Simulation summary

BEEF-vdW on rev-vdW-DF2 geometries predicts that an ordered monolayer of the phosphonic acid C12H11O3P (R-PO(OH)2 → RPO3H* + H*, R = biphenyl-4-yl, H* on a surface anion) on alpha-phase Al₂O₃ with a clean exposed (0001) plane (remark: not checked against measurements; a small difference, which magnifies errors; at one density or more, protons moved, so the layer isn't quite the equation's product; at one density or more, includes a rearrangement of the surface) has a differential reaction energy per molecule from 2.56 to 3.41 molecules/nm² (negative = favorable) of -1.4 eV and a differential reaction energy per molecule from 3.41 to 5.11 molecules/nm² (negative = favorable) of -2.0 eV.
r2SCAN+rVV10 on rev-vdW-DF2 geometries gives an ordered monolayer of the sulfonic acid C18H38O3S (R-SO3H → RSO3* + H*, R = octadecyl, H* on a surface anion) on bare (001) surface of the monoclinic polymorph of HfO₂ (remark: not checked against measurements; a small difference, which magnifies errors; at one density or more, includes a rearrangement of the surface) a differential reaction energy per molecule from 2.53 to 3.79 molecules/nm² (negative = favorable) of -4.7 eV.
BEEF-vdW on rev-vdW-DF2 geometries predicts that an ordered monolayer of the thiol C12H10S (R-SH → RS* + ½ H2, R = biphenyl-4-yl) on pristine Cu(100) (remark: not checked against measurements; without the metal adatoms that real thiolates bind; a small difference, which magnifies errors) has a differential reaction energy per molecule from 3.94 to 4.51 molecules/nm² (negative = favorable) of -0.1 eV and a differential reaction energy per molecule from 4.51 to 5.26 molecules/nm² (negative = favorable) of 1.3 eV.
rev-vdW-DF2//r2SCAN+rVV10 gives an inhibitor layer of butylphosphonic acid (bound by BuPO3H2 → PC4H10O3* + ½ H2) on bare Ru(0001) surface (1.57 nm² cell) (remark: r2SCAN+rVV10 missed its lab check on layers' densities and losses) an incremental reaction energy per molecule from 3.8 to 4.4 molecules per nm² of -2.03 eV, an incremental reaction energy per molecule from 4.4 to 5.1 molecules per nm² of -1.27 eV, an incremental reaction energy per molecule from 5.1 to 5.7 molecules per nm² of -0.77 eV and an incremental reaction energy per molecule from 5.7 to 6.3 molecules per nm² of 3.61 eV.
optB88-vdW//r2SCAN+rVV10 predicts that an inhibitor layer of hexamethyldisilazane (bound by SiMe3(NHSiMe3) + H* → SiC3H9* + SiC3H11N) on non-crystalline SiO₂ with 4.1 surface OH groups per square nanometer (1.45 nm² cell) (remark: r2SCAN+rVV10 missed its lab check on layers' densities and losses; one patch of a glass that a learned potential made; the slab has a lower form) has an incremental reaction energy per molecule from 0 to 0.7 molecules per nm² of -0.94 eV, an incremental reaction energy per molecule from 0.7 to 1.4 molecules per nm² of -1.00 eV, an incremental reaction energy per molecule from 1.4 to 2.1 molecules per nm² of -0.69 eV, an incremental reaction energy per molecule from 2.1 to 2.8 molecules per nm² of -0.61 eV and an incremental reaction energy per molecule from 2.8 to 3.4 molecules per nm² of -0.33 eV.
BEEF-vdW on rev-vdW-DF2 geometries gives an ordered monolayer of the carboxylic acid C19H38O2 (R-COOH → RCOO* + ½ H2, R = octadecyl) on pristine W(110) (remark: not checked against measurements; a small difference, which magnifies errors) a differential reaction energy per molecule from 4.04 to 4.72 molecules/nm² (negative = favorable) of -5.5 eV.
rev-vdW-DF2 gives an ordered monolayer of the sulfonic acid C12H26O3S (R-SO3H → RSO3* + ½ H2, R = dodecyl) on pristine Mo(110) (remark: not checked against measurements; a small difference, which magnifies errors) a differential reaction energy per molecule from 3.58 to 4.09 molecules/nm² (negative = favorable) of -3.8 eV and a differential reaction energy per molecule from 4.09 to 4.77 molecules/nm² (negative = favorable) of -3.7 eV.